{"formula": "amorphous SiO2 with 4.1 OH/nm²", "case": "reaction O-H* + IMe → O* and (IMe·H)* (IMe = 1,3-dimethylimidazol-2-ylidene), 1.45 nm² surface unit cell", "xc": "rev-vdW-DF2//r2SCAN+rVV10", "remark": "not checked against measurements; one patch of a glass that a learned potential made; the reference surface relaxed to a lower form; the slab has a lower form", "ΔE_r for forming the adsorbed products from the non-interacting reactants [eV]": -2.17}
{"formula": "the reaction CH3CH(CH2)CH3* → CH3CH(CH)CH3* + H* on Al/Ni-terminated NiAl(110)", "xc": "rev-vdW-DF2", "remark": "not checked against measurements", "energy of reaction with all species adsorbed separately [eV]": 0.29}
{"formula": "CH* → C* + H* on Mo(111)", "xc": "RPBE//rev-vdW-DF2", "remark": "not checked against measurements", "energy of reaction with all species adsorbed separately [eV]": 0.00}
{"formula": "fully H-covered 4H-SiC(0001) with one adatom on each top Si site", "case": "reaction Si-H* + MoO2Cl2 → Si-Cl* + MoHO2Cl, 0.98 nm² surface unit cell", "xc": "HSE06-D3(BJ)//r2SCAN+rVV10", "remark": "not checked against measurements; on the hexagonally stacked one of this polytype's two terraces", "ΔE_r for forming the adsorbed products from the non-interacting reactants [eV]": -0.17, "overall energy change of reaction from isolated reactants to isolated products [eV]": 0.25, "by-product desorption energy [eV]": 0.42}
{"formula": "the reaction Ta((CH3)3CN)(N(CH3)2)(NH3)* → Ta((CH3)3CN)(N(CH3)2)* + NH3* on N-terminated ε-TaN(10-11)", "xc": "optB88-vdW//rev-vdW-DF2", "remark": "this method puts whole depositions too far uphill", "energy of reaction with all species adsorbed separately [eV]": -0.46}
{"formula": "dissociation of adsorbed CH3C(CH2)(CH3)N into adsorbed CH3C(CH3)N and CH2 on the Si-terminated TaSi2(10-12) surface", "xc": "r2SCAN+rVV10//rev-vdW-DF2", "remark": "not checked against measurements; the surface itself rearranges", "energy of reaction with all species adsorbed separately [eV]": 0.41}
{"formula": "decomposition of surface-bound CH2CH2CHC to surface-bound CHCH2CHC and hydrogen adatom on Ir(211)", "xc": "RPBE//rev-vdW-DF2", "remark": "not checked against measurements", "energy of reaction with all species adsorbed separately [eV]": -0.23}
{"formula": "formation of SiCH3* and an adsorbed bromine atom from SiBrCH3* on silicon-terminated C49-type TiSi2(021) (Miller indices for a < c < b)", "xc": "RPBE//rev-vdW-DF2", "remark": "not checked against measurements", "energy of reaction with all species adsorbed separately [eV]": -0.57}